DFT results

Within PBEsol ΔSCF on r2SCAN geometries, interstitial N in monoclinic HfO2 (P21/c) (charge +3, atom: Hf with 7 O at 1.99 to 2.30 Å and 1 N at 2.67 Å, 2.7 Å from the defect) (remark: such values missed their lab check, which had only other elements; the frozen core may make Hf's shifts 10 to 20% too large) is found to have a Hf 4f core-level binding energy shift from the defect-free crystal of 0.95 eV.
A Hf atom (bonded to 6 O at 1.94 to 2.27 Å; 3.5 Å from the defect's centre; 1.2 Å into the amorphous HfO2 from the interface) at interstitial H (charge +1; 4.6 Å into the amorphous HfO2 from the interface) in a stack of amorphous HfO2 on amorphous SiO2 was studied in r2SCAN ΔSCF on HSE06 geometries (remark: atoms' shifts narrowly missed their lab check; one small model of the interface; the frozen core made Hf's shifts 21% too large in test molecules), where its EB(Hf 4f, with defect) − EB(Hf 4f, same atom without defect) equals 0.27 eV.
Within HSE06 ΔSCF on r2SCAN geometries, the complex formed by a H interstitial defect and a H interstitial defect in ordered Hf₀.₅Zr₀.₅O₂ (Pc, No. 7) (polar orthorhombic phase, Hf and Zr in alternate (001) planes, charge -2, atom: Hf with 1 H at 2.02 Å and 7 O at 2.06 to 2.26 Å, 2.0 Å from the defect) (remark: such values missed their lab check, which had only other elements; the frozen core may make Hf's shifts 10 to 20% too large) is found to have a Hf 4f core-level binding energy shift from the defect-free crystal of -0.62 eV.
Within PBEsol ΔSCF on HSE06 geometries, a Hf atom (bonded to 5 O at 1.99 to 2.12 Å; 2.4 Å from the defect's centre; 0.4 Å into the amorphous HfO2 from the interface) at an O vacancy (charge 0; 1.9 Å into the amorphous Al2O3 from the interface) in a stack of amorphous HfO₂/amorphous Al₂O₃ heterostructure (remark: atoms' shifts narrowly missed their lab check; one small model of the interface; the frozen core made Hf's shifts 21% too large in test molecules) is found to have a Hf 4f CLS vs. mean BE inside defect-free a-HfO₂ of -0.20 eV, an initial-state part of ΔEB(Hf 4f) w.r.t. the mean EB of interior sites in amorphous HfO₂ with the defect absent of -0.17 eV and a core-hole screening part of the hafnium 4f XPS peak shift from the mean position inside the defect-free amorphous HfO₂ layer of -0.03 eV.
Within PBEsol ΔSCF on HSE06+D3(BJ) geometries, a Hf atom (bonded to 5 O at 1.96 to 2.18 Å; 1.6 Å into the amorphous HfO2 from the interface) in a stack of monolayer WSe₂ capped with amorphous HfO₂ (remark: atoms' shifts narrowly missed their lab check; one small model of the interface; the frozen core made Hf's shifts 21% too large in test molecules) is found to have a Hf 4f XPS peak shift towards higher binding energy from the average position inside the amorphous HfO₂ of 0.07 eV, an initial-state shift ΔEB of the Hf 4f level relative to its mean in the interior of the amorphous HfO₂ of 0.19 eV and a total minus initial-state Hf 4f core-level shift (both relative to the mean line inside the amorphous HfO₂) of -0.12 eV.
Within PBEsol ΔSCF on HSE06 geometries, a Hf atom (bonded to 6 O at 1.98 to 2.20 Å; 1.7 Å into the amorphous HfO2 from the interface) in a stack of amorphous HfO₂/amorphous InGaZn₄O₇ heterostructure (remark: atoms' shifts narrowly missed their lab check; one small model of the interface; the frozen core made Hf's shifts 21% too large in test molecules) is found to have a Hf 4f XPS peak shift towards higher binding energy from the average position inside the amorphous HfO₂ of -0.09 eV, an initial-state shift ΔEB of the Hf 4f level relative to its mean in the interior of the amorphous HfO₂ of -0.10 eV and a total minus initial-state Hf 4f core-level shift (both relative to the mean line inside the amorphous HfO₂) of 0.01 eV.
Within r2SCAN ΔSCF, a Hf atom (bonded to 7 O at 2.02 to 2.32 Å; 3.1 Å from the defect's centre; 3.1 Å into the amorphous HfO2 from the electrode's outer plane) at Al on N's site (0.7 Å outside the electrode's outer plane) in a stack of TiN(001)/a-HfO₂/TiN(001) MIM structure with 5.2 added oxygen atoms per nm² (remark: atoms' shifts narrowly missed their lab check; one small model of the interface; the stack has a lower, rebuilt form; includes a wider rearrangement of the stack; atoms move off their sites; the frozen core made Hf's shifts 21% too large in test molecules) is found to have an EB(Hf 4f, with defect) − EB(Hf 4f, same atom without defect) of -0.08 eV.
Within HSE06 ΔSCF, a Hf atom (bonded to 5 O at 1.92 to 2.14 Å; 4.0 Å into the amorphous HfO2 from the interface) in a stack of amorphous HfO₂/amorphous In₃GaZn₂O₈ heterostructure (remark: atoms' shifts narrowly missed their lab check; one small model of the interface; the frozen core made Hf's shifts 21% too large in test molecules) is found to have a Hf 4f XPS peak shift towards higher binding energy from the average position inside the amorphous HfO₂ of -0.22 eV.